Simulation summary

Within DFT (PBE), Al2InGa3P6 in Cm (remark: doubtful: it includes the strain energy of another functional's geometry) is found to have an energy of mixing from InGaP2 and AlGaP2 in the Cm structure of 1.174 meV/atom.